Computed values

We ran r²SCAN ΔSCF on HSE06 geometries on an Al atom (bonded to 4 O at 1.71 to 1.93 Å; 2.0 Å into the amorphous Al2O3 from the interface) in a stack of Al2O3 layer on the (001) surface of silicon (remark: atoms' shifts narrowly missed their lab check; one small model of the interface; the frozen core made Al's shifts 12% off in test molecules) and found that its Al 2p binding energy shift relative to the average inside the amorphous Al2O3 is -0.47 eV.

We ran r²SCAN+rVV10 on the reaction N-H* + Ru(EtCp)2 → N-Ru(EtCp)* + EtCpH (Ru(EtCp)2 = bis(ethylcyclopentadienyl)ruthenium) at a full inhibitor layer of butylamine (bound by BuNH2 → C4H11N*; 1.7 per nm²), less one molecule per cell, on non-crystalline Si3N4 with 4.3 surface NH2 and 4.3 surface NH per square nanometer (surface cell area 1.16 nm²) (remark: not checked against measurements; its edge-sharing tetrahedra may be unusually reactive; one patch of a glass that a learned potential made; the separated products may be too high; the slab has a lower form) and found that its reaction energy between isolated reactants and isolated products is 1.53 eV.

When the reaction SiCH3* → CH3* + Si* on Si-terminated IrSi(011) (axes b < a < c) is calculated with rev-vdW-DF2, the d(C–Si) at the transition state for the bond being cleaved is 2.09 Å, the magnitude of the imaginary vibrational wavenumber at the saddle point, slab kept rigid is 199 cm^-1, the q_ads(TS), net Bader charge is 0.52 e and the zero-point energy correction to the forward activation energy is -0.05 eV.

When the gas-phase silylation HfF4 + Si2H6 → Hf(SiH3)F3 + SiH3F is calculated with transition-state theory with Eckart tunneling on ωB97M-V//ωB97X-D3(BJ) (remark: not checked against measurements), the decadic logarithm of the fraction of reactive collisions in the infinite-pressure limit at 100 °C is -23.4, the decadic logarithm of the fraction of reactive collisions in the infinite-pressure limit at 200 °C is -19.4, the decadic logarithm of the fraction of reactive collisions in the infinite-pressure limit at 300 °C is -16.8 and the decadic logarithm of the fraction of reactive collisions in the infinite-pressure limit at 400 °C is -14.9.

We ran r²SCAN+rVV10 on an N atom (bonded to H, N and C; donating an H bond to O) of intact adsorbed benzotriazole on hydroxylated (-111) surface of monoclinic HfO2 with 2.3 terminal and 2.3 bridging OH groups per nm² (surface concentration Γ = 0.76 nm⁻²) and found that its bonded N–H distance is 1.08 Å, its nitrogen–nitrogen bond length is 1.34 Å, its bonded N–C distance is 1.35 Å, its H···O distance of the donated hydrogen bond is 1.49 Å and its height h above the top non-H atom of the adsorbate-free slab is 1.3 Å.

We ran ωB97M-V//r²SCAN+rVV10 on the etch step (*Ge)2(*GeH)SiH + HCl(g) → (*Ge)2SiHCl + *GeH2 (HCl breaking the Si-Ge dimer bond) on H-terminated Si0.5Ge0.5(100)-(2×1) surface with one H per dimer atom (site with one Si atom initially bonded to one H (1.49 Å) and three Ge (2.38, 2.39, 2.44 Å), 1.22 nm² surface cell) (remark: not checked against measurements; one random arrangement of the alloy) and found that its E_ads of the reactant prior to reaction (more negative = stronger binding) is -0.16 eV and its energy change from the separated reactants to the product is -0.92 eV.

When a 4-atom W cluster on TiN(111), with a full layer of NH in the places of the next N (unreacted with the surface) is calculated with PBEsol (remark: the same calculation in r2SCAN+rVV10 missed its lab check; a larger cell may hold a lower, longer shape; rests on an intact structure that is metastable against reacting with the surface; an idealized termination), the energy of the heaped or upright form less the flat-lying form is -4.98 eV.

We ran PBEsol on the polar Pca2₁ phase of ZrO2 with 6.25 cat.% Ti ((111) layer strained biaxially by 0%, random alloy modelled by a single Zr30Ti2O64 SQS, no domain walls, long axis as 1 and polarization direction as 3, fluorite taken as the nonpolar reference) (remark: not checked against measurements) and found that its effective d33 of a film clamped by its substrate, along the film normal is -1.85 pm/V.

When the gas-phase ion-pair formation e⁻ + Al(SiMe3)Cl → Al(SiMe3)⁺ + Cl⁻ + e⁻ is calculated with PBE0-D3(BJ)//ωB97X-D3(BJ) (remark: not checked against measurements), the 0 K thermochemical threshold energy is 7.04 eV.

We ran CCSD(T)//ωB97X-D3(BJ) on gaseous Ge(O)Me2 (name: dimethyloxogermanium) (remark: not checked against measurements) and found that its VIE is 9.32 eV, its first adiabatic ionization energy is 9.00 eV, its adiabatic electron affinity (EA_a) is 0.63 eV and its first VDE of the corresponding monoanion is 1.46 eV.

We ran r²SCAN ΔSCF on r²SCAN+rVV10 geometries on a C atom (in C2H3O; bonded to O and C, and to 3 Ta of the surface) of reacted acetic acid (split into C2H3O (on Ta) and OH (on Ta)) on clean Ta(110) surface (surface concentration Γ = 0.81 nm⁻²) (remark: not checked against measurements; other products may be lower) and found that its C 1s core-level shift relative to C bonded to 2 O and one C in gas-phase AcOH after adding the work function of the adsorbate-free surface is -5.74 eV, its initial-state contribution to the C 1s core-level shift relative to C bonded to 2 O and C in gas-phase AcOH (work function of the adsorbate-free surface added) is -0.98 eV and its ΔBE_final-state(C 1s) relative to C bonded to 2 O and C in AcOH(g) after adding Φ of the adsorbate-free surface is -4.76 eV.

We ran r²SCAN+rVV10 on an F atom (in F5W; bonded to W, and to Ru of the surface; F-W 2.04 Å, F-surface Ru 2.27 Å; one of 2 alike) of the adsorbed product of the step WF6 → WF5* + F* on bare Ru(0001) (coverage 0.99 per nm²) (remark: the product may have lower forms) and found that its height h above the top non-H atom of the adsorbate-free slab is 2.2 Å.

When an O atom (in C3H9O3Si; bonded to 2 O) of the adsorbed product of the step O-SiMe3* + O3 → O-SiMe2(CH2-OOOH)* (earlier: SiMe3(NMe2) binds at O-H and loses NMe2 as HNMe2) on α-cristobalite SiO2(101) slab with single (Q3) silanols at a coverage of 4.9 nm⁻² (surface concentration Γ = 0.61 nm⁻²) is calculated with r²SCAN on r²SCAN+rVV10 geometries (remark: the product may have lower forms), the ground-state q_Bader(O) is -0.04 e.

We ran transition-state theory on HSE06-D3(BJ)//r²SCAN+rVV10 on the reaction H2Se(g) → SeH* + H* (dissociative adsorption) at two neighbouring rebonded atoms at a step's foot (bare Si and bare Si) on otherwise H-terminated Si(001)-(2×1) with rebonded SB steps (4.73 nm² supercell) (remark: r2SCAN+rVV10 missed its lab check on barriers) and found that its log10 k (s⁻¹) for barrier crossing from the adsorbed state, 1000 °C is 11.6.

When the reaction AlMe3 → C3H8Al* + H* (by C-H scission; AlMe3 = trimethylaluminium) at a full inhibitor layer of butanethiol (bound by BuSH → C4H9S* + ½ H2; 6.1 per nm²), less one molecule per cell, on clean Cu(111) surface (surface cell area 1.48 nm²) is calculated with r²SCAN+rVV10 (remark: not checked against measurements; an unconfirmed saddle), the apparent activation energy relative to the separated reactants is 0.59 eV, the activation barrier from the adsorbed state is 1.14 eV and the increase in TS energy caused by the inhibitor, relative to the uninhibited surface, each at its best site is 0.68 eV.

We ran LAK + Boltzmann transport with a constant mean free path on Ba5Pb3 [No. 140] (r2SCAN-relaxed structure) (remark: the same calculation in r2SCAN missed its lab check; the structure isn't fully relaxed; so anisotropic that a polycrystal's value can lie far from the mean) and found that its single-band carrier concentration at 295 K from the absolute value of the mean R_H is 0.242 ×10²² cm⁻³ and its μ_Hall/ℓ (T = 295 K, MFP ℓ in nm) is 2.21 cm2/V·s.

When gaseous Se(SiH3) (name: (silyl)selenium) is calculated with binary-encounter-Bethe (BEB) theory on Hartree-Fock orbitals with an ωB97M-V threshold (remark: not checked against measurements), the k_iz (Maxwellian, T_e = 2 eV) is 3.2e-16 m³/s, the k_iz (Maxwellian, T_e = 3 eV) is 2.5e-15 m³/s, the k_iz (Maxwellian, T_e = 5 eV) is 1.5e-14 m³/s and the k_iz (Maxwellian, T_e = 10 eV) is 7e-14 m³/s.

When a Ga atom (bonded to 4 O; 3.73 Å from the defect) at interstitial H (charge -1; as a hydroxyl; nearest metals Zn at 2.5 Å, Ga at 2.5 Å, In at 2.6 Å, Zn at 2.6 Å and Zn at 2.9 Å) in amorphous phase of In-Ga-Zn-O with 1:3:6 cation stoichiometry is calculated with HSE06 on r²SCAN geometries (remark: such values missed their lab check; a learned potential made the glass; metals trap two of the electrons, and in HSE06 such forms are almost never as stable as charge +1; includes a lasting rearrangement of the glass), the ⁷¹Ga quadrupole coupling constant (C_Q) is -16.0 MHz.

When the gas-phase reaction La(NiPr2)3 → La(NiPr2)2 + NiPr2 is calculated with ωB97M-V//PBE0-D3(BJ) (remark: not checked against measurements), the BDE at 298 K is 365.4 kJ mol⁻¹, the free energy change ΔG for the reaction at 298 K, 1 bar is 306 kJ mol⁻¹, the free energy change ΔG for the reaction at 500 K, 1 bar is 263 kJ mol⁻¹ and the free energy change ΔG for the reaction at 700 K, 1 bar is 219 kJ mol⁻¹.

We ran RPBE + Boltzmann transport on YCo2B2 [No. 139] (remark: the same calculation in r2SCAN missed its lab check) and found that its phonon-limited electrical resistivity along a at 295 K is 15.4 micro-ohm cm, its phonon-limited electrical resistivity along c at 295 K is 9.50 micro-ohm cm and its direction-averaged phonon-limited resistivity at 295 K is 12.8 micro-ohm cm.

When a surface Zn atom (bonded to 3 O, and to S of the adsorbate; 1.5 Å below the adsorbate-free surface's top heavy atom; one of 2 alike) beside reacted H2S (split into SH (on Zn) and H (on O)) on bare amorphous InGaZnO4 substrate (surface concentration Γ = 0.86 nm⁻²) is calculated with HSE06 ΔSCF on r²SCAN+rVV10 geometries (remark: its lab check passed, but had no case like this; one small patch, and a learned potential made the glass; its calibration, in a metal, may not carry over; other products may be lower), the Zn 2p3/2 binding energy (referenced to the vacuum level of the adsorbate-free surface, calibrated to one measured line) is 1027.54 eV.

We ran r2SCAN on a free-standing 1.53 nm thick (111) film of CoSi2 [Fm-3m] (15 atomic layers, both faces Si-terminated and cut 0.77 Å above the next Co layer) (remark: not checked against measurements) and found that its excess energy with respect to bulk at 0 K is 0.171 eV/atom and its excess energy per unit nominal surface area at 0 K is 1.68 J/m².

We ran r²SCAN-D4/SMD//B3LYP-D4 with 12 explicit outer waters on the solution-phase ionization [TiO(OH)3]⁻ + H2O ⇄ [TiO(OH)4]²⁻ + H⁺ (solvent: water) (remark: the same calculation in ωB97M-V/SMD missed its lab check; the method's mean absolute error on like measurements is 2.6 log units) and found that its acid dissociation exponent at 25 °C is 8.3.

We ran PBE0-D3(BJ)//ωB97X-D3(BJ) on gaseous Cp (name: cyclopentadienyl radical) and found that its first adiabatic ionization energy is 8.24 eV.

We ran HSE06 + Boltzmann transport with a constant mean free path on IrGe4 [No. 152] (r2SCAN-relaxed structure) (remark: not checked against measurements) and found that its transverse orbital magnetoresistance Δρ/ρ at Bλ = 100 T nm (averaged over three axes) is 2.7 %, its transverse orbital magnetoresistance Δρ/ρ at Bλ = 1000 T nm (averaged over three axes) is 120 %, its orbital magnetoresistance with field parallel to current (average of three axes, B times mean free path = 100 T nm) is 1.5 % and its orbital magnetoresistance with field parallel to current (average of three axes, B times mean free path = 1000 T nm) is 45 %.

We ran HSE06 on r²SCAN geometries on a Ga atom (neighbours O at 1.80, 1.87, 1.88 and 2.01 Å; nearest metal Ga at 3.13 Å; 3.59 Å from the defect) at an O vacancy (charge +1; the missing O was bonded to 3 Ga; nearest metals Ga at 1.8 Å, Ga at 2.0 Å, Ga at 2.2 Å, Zn at 2.9 Å and Ga at 2.9 Å) in amorphous phase of In-Ga-Zn-O with 1:4:1 cation stoichiometry (remark: not checked against measurements; a learned potential made the glass; it may ionize in a larger cell; this method's Ga and In couplings were 30 to 70% too small in two measured radicals; the isotropic part lacks core polarization; this form is never the stable one in HSE06) and found that its a_iso for ⁶⁹Ga is 110 MHz, its principal value of A(⁶⁹Ga) with the smallest magnitude is 107 MHz, its ⁶⁹Ga hyperfine tensor eigenvalue of second-largest magnitude is 107 MHz and its principal ⁶⁹Ga hyperfine coupling constant of largest magnitude is 114 MHz.

When an O atom (neighbours Zn at 1.86 Å (which has 4 O), Zn at 1.91 Å (4 O), Zn at 1.98 Å (4 O); 3.08 Å from the defect) at an O vacancy holding one H (charge +1; as H on metal; the missing O was bonded to 1 In and 3 Zn; nearest metals Zn at 1.9 Å, In at 2.1 Å, Zn at 2.3 Å, Zn at 2.8 Å and Zn at 3.2 Å) in amorphous In-Zn oxide (In:Zn = 1:3) is calculated with r2SCAN (remark: such values missed their lab check; a learned potential made the glass), the nuclear quadrupole coupling constant C_Q of ¹⁷O is -4.06 MHz and the electric field gradient asymmetry parameter is 0.77.

When CH3CH(CH2)CH3 on CoAl(110) with mixed Al/Co termination (supercell area of 0.91 nm²) is calculated with rev-vdW-DF2, the work function at a coverage of 1.1 per nm² is 4.35 eV, the adsorbate Bader charge, averaged over the adlayer, at 1.1 adsorbates/nm² is -0.59 e, the work function at a coverage of 2.2 per nm² is 3.95 eV, the adsorbate Bader charge, averaged over the adlayer, at 2.2 adsorbates/nm² is -0.61 e, the work function at a coverage of 3.3 per nm² is 3.73 eV and the adsorbate Bader charge, averaged over the adlayer, at 3.3 adsorbates/nm² is -0.64 e.

When the aqueous-phase deprotonation [Y(H2O)8]³⁺ → [Y(OH)(H2O)7]²⁺ + H⁺ is calculated with r²SCAN-D4/SMD//B3LYP-D4 with no outer waters and a literature proton hydration energy (remark: the same calculation in ωB97M-V/SMD missed its lab check; the method's mean absolute error on like measurements is 4.0 log units), the acid dissociation exponent at 25 °C is 7.7.

When W at the Σ11 (332)[1-10] symmetric tilt grain boundary in bcc Mo (1 solute atom per 0.93 nm²) is calculated with RPBE (remark: only its sign in r2SCAN was checked against measurements), the Rice-Wang embrittlement energy per solute atom, signed negative for embrittlers and positive for cohesion enhancers, solute at its lowest-energy site on either fracture surface is 0.00 eV.

We ran transition-state theory on r²SCAN+rVV10 on the reaction N-H* + Ru(acac)2(CO)2 → N-Ru(acac)(CO)2* + Hacac (Ru(acac)2(CO)2 = bis(acetylacetonato)dicarbonylruthenium) on AlN(0001) with every outermost Al atom capped, 75% by NH2 and 25% by NH3 (1.00 nm² supercell, gas pressure 10 Pa) (remark: this method missed its lab check on sticking probabilities; a higher saddle may lie on the way; no saddle was found; the polar slab has an unscreened field) and found that its decadic logarithm of the reaction probability per incident molecule at 250 °C is -11.4.

We ran ωB97M-V/C-PCM//B3LYP-D4 on the aqueous cleavage of the Ge-H bond of Ge(GeH3)2F-H (a cluster model of germanium) by HF2⁻ (3 further explicit waters, etchant at 1 mol/L, associative path) (remark: this method missed its lab check; no saddle was found, so a constrained structure stands in for it) and found that its Gibbs free energy of the first transition state (Ge-F bond formation) relative to the separated reactants at 25 °C is 45.8 kJ mol⁻¹.